r2SCAN gives a Zn atom (bonded to 3 O and 1 H; to 4 O without the defect; 1.72 Å from the defect) at an O vacancy holding one H (charge +1; as H on metal; the missing O was bonded to 2 Ga and 2 Zn; nearest metals Zn at 1.7 Å, Ga at 1.7 Å, Ga at 2.3 Å, Zn at 2.6 Å and Zn at 3.6 Å) in a-InGaZnO4 (remark: such values missed their lab check; a learned potential made the glass) a quadrupole coupling C_Q of ⁶⁷Zn of 30.0 MHz and a field-gradient asymmetry η of 0.70.